compound & symmetry & case & functional & remark & result \\
\hline
hydroxylated (0001) surface of hexagonal La2O3 with 10.0 OH groups per square nanometer & - & band of the Hf-O stretch of OH bonded to Hf and La (one mode per cell) at the reacting site after the step O-H* + O-HfCl3* → (O)2HfCl2* + HCl (earlier: HfCl4 binds at O-H and loses Cl as HCl), 1.2 nm² cell & rev-vdW-DF2 & such values missed their lab check in r2SCAN+rVV10; one of several forms of this termination; the product may have lower forms & vibrational frequency in the harmonic approximation 432 cm-1 \\
reaction Al(CH3)3I* + Cu* → Al(CH3)2I* + Cu(CH3)* on Cu(111) & - & - & harmonic transition-state theory on optB88-vdW//rev-vdW-DF2 & the same calculation in rev-vdW-DF2 missed its lab check on barriers; an adsorbate has partly split; the path may rise further; only an estimate, as no saddle converged & log10 k_fwd (s⁻¹ per site, unit coverages) at 200 °C 5.6; log10 k_fwd (s⁻¹ per site, unit coverages) at 300 °C 6.5; log10 k_fwd (s⁻¹ per site, unit coverages) at 400 °C 7.1 \\
clean Mo(110) & - & Cl atom (in Cl3Ta; bonded to Ta) of reacted TaCl5 (split into Cl3Ta (on Mo) and 2 × Cl (on Mo)), coverage 0.89 per nm² & r²SCAN ΔSCF on r²SCAN+rVV10 geometries & not checked against measurements; other products may be lower & initial-state part of the Cl 2p3/2 shift (relative to Cl bonded to Ta in gaseous TaCl5, a mean over 5 such atoms, after adding the adsorbate-free surface's work function) -0.62 eV \\
monoclinic ZrO2 & No. 14 & germanium-niobium pair (GeZr–NbZr), charge -2, spin 1/2, about C1 symmetry, nucleus: O with 1 Nb at 2.02 Å and 2 Zr at 2.11 to 2.16 Å, 2.02 Å from the atom with the most spin & r²SCAN on HSE06 geometries & - & site spin magnetisation (Voronoi-cell integration) 0.031 electrons \\
HfO2 (amorphous, surface OH: 6.7 nm⁻²) & - & band of the bend of OH bonded to two Hf (the 4th highest in wavenumber of 6 such; 2 modes per cell), 1.2 nm² cell & GGA-PBEsol & not checked against measurements; one small patch, and a learned potential made the glass; rough, from few k-points & absolute IR intensity A per cell (E ∥ surface, both directions summed) 300 km/mol \\
N2 adsorbed on GaN(0001) with NH2 on 3/4 of the top Ga atoms and NH3 on the remaining 1/4 & - & coverage 0.95 per nm², intact & r²SCAN+rVV10 & the slab has an unscreened polarization field & surface deformation energy 0.00 eV; deformation energy of the adsorbate 0.00 eV; E_int between the deformed adsorbate and surface -0.11 eV; ΔEc,nl on adsorption (nonlocal dispersion term) -0.08 eV; ΔZPE_ads 0.01 eV; largest harmonic wavenumber of the adsorbed species 2427 cm-1 \\
hafnon (HfSiO4) & - & silicon-titanium pair (SiHf–TiHf), charge -1, spin 1/2, about Cs symmetry, nucleus: Si with 5 O at 1.69 to 1.94 Å and 1 Si at 2.55 Å, part of the defect, 3.31 Å from the atom with the most spin & PBEsol on HSE06 geometries & the isotropic part lacks core polarization & ²⁹Si isotropic hf coupling (Axx + Ayy + Azz)/3 -3.39 MHz; axial spin-dipolar term b of the ²⁹Si A-tensor (A∥ = a_iso + 2b) -1.02 MHz \\
the reaction Si3H8* → SiH3SiHSiH3* + H* on Si-terminated NiSi2(111) precovered with 8.7 Cl per nm² & - & 1.15 nm² cell & harmonic transition-state theory on RPBE//rev-vdW-DF2 & the surface itself rearranges & log10 of the backward rate constant in site⁻¹ s⁻¹ at 300 °C and unit coverages 5.9; log10 γ (reaction probability per gas-phase collision with the surface, no blocking by the layer, 300 °C) -30.3 \\
wurtzite AlN & P63mc & Na on Al's site, charge +2, spin 1, about C3v symmetry, nucleus: Na with 4 N at 2.21 to 2.28 Å, part of the defect, 2.21 Å from the atom with the most spin & PBEsol on HSE06 geometries & the ground state is unsure; may be spin-contaminated & ²³Na quadrupolar coupling constant CQ 0.68 MHz; site spin magnetisation (Voronoi-cell integration) 0.060 electrons \\
InGaZnO4 (amorphous, surface OH: 6.9 nm⁻²) & - & band of the bend of OH bonded to Ga (the higher in wavenumber of 2 such; one mode per cell) at the reacting site after the step O-H* + O-AlMe2* → (O)2AlMe* + CH4 (earlier: AlMe3 monomer binds at O-H and loses Me as CH4), 1.2 nm² cell & r²SCAN+rVV10 & such values missed their lab check in r2SCAN+rVV10; one small patch, and a learned potential made the glass; noisy force constants; the product may have lower forms & vibrational frequency in the harmonic approximation 979 cm-1; ω_harm (D in place of H) 729 cm-1 \\
the reactant complex of the gas-phase abstraction IrH(PF3)4 + Cl → Ir(PF3)4 + HCl & - & doublet & ωB97X-D3(BJ) & - & S_rel (298 K, 1 bar, separated reactants as zero) -122.8 J/(mol K); length of the additional Ir-Cl bond between the two reactants 2.80 Å; Ir-Cl Mayer bond order (extra bond between the reactants) 0.40; length of the additional P-Cl bond between the two reactants 3.09 Å; P-Cl Mayer bond order (extra bond between the reactants) 0.12; total Hirshfeld charge of the reactant 1 fragment 0.32 e \\
α-Al2O3(0001) slab with a fluorinated surface holding 10.2 F per nm² & - & top Al atom (originally bonded to 3 F and 3 O) carrying 2 acnac (the surface has 2 F fewer; acnac = 4-iminopent-2-en-2-olate), in a rebuilt form of the surface, 1.37 nm² cell & r²SCAN+rVV10 & the surface has many rebuilt forms, and lower ones may exist & q_Bader(Al) 2.61 e; total net charge on the ligands (Bader) -1.65 e; displacement of the Al atom toward the vacuum 0.00 Å; shortest Al-surface bond distance, d_min 1.73 Å; number of surface bonds retained by the Al atom 4 \\
interstitial oxygen in amorphous indium gallium zinc oxide (In:Ga:Zn = 3:1:1) & - & charge 0, as a peroxide ion, with O bonded to Zn at 1.99 Å, In at 2.18 Å, and O bonded to In at 2.15 Å, In at 2.24 Å, In at 2.64 Å & r2SCAN meta-GGA & a learned potential made the glass & length of the O-O bond 1.467 Å; highest harmonic LVM wavenumber of the defect in a rigid host 894 cm-1; average net Bader charge on that O -0.70 e \\
oxygen vacancy near the HfO2/GaN(0001) interface & - & 1.5 Å into the amorphous HfO2 from interface 2, the N face, (000-1), of GaN against HfO2, at a site bonded to 3 Hf & HSE06 hybrid DFT & one site in one model & total spin moment in charge state +1 1 μB; R_min(Hf-Hf) across the vacancy (charge +1) 3.08 Å; maximum Hirshfeld spin moment on a single atom (Hf), charge state +1 0.26 μB \\
wet-etch step in which H3PO4 in water breaks the Si-O bond of the SiO2 cluster model SiF3-OSiH3 & - & 1 further explicit water, etchant at 1 mol/L, associative path & DLPNO-CCSD(T)/CBS//B3LYP-D4 plus ωB97M-V/SMD solvation & this method missed its lab check & Gibbs energy change ΔG for forming the prereaction complex from the separated reactants at 25 °C 28.5 kJ/mol; ΔG for forming the first intermediate, an adduct, from the separate reactants at 25 °C 26.1 kJ/mol; Gibbs energy of the Si–O bond-forming transition state (TS2) at 25 °C measured from the reactants at infinite separation 54.4 kJ/mol; G_rel of intermediate 2 (adduct, 25 °C, reference: reactants at infinite separation) 46.5 kJ/mol; G(INT3, adduct) − G(separated reactants) at 25 °C 47.5 kJ/mol; ΔG(TS4) vs. separated reactants (H transfer, 25 °C) 61.3 kJ/mol \\
gaseous PdF(hfac) & - & name: fluoro(hexafluoroacetylacetonato)palladium & binary-encounter-Bethe (BEB) theory on Hartree-Fock orbitals with an ωB97M-V threshold & not checked against measurements & maximum total EI cross section 19.6 Å²; E(σ_max) for electron-impact ionization 114 eV \\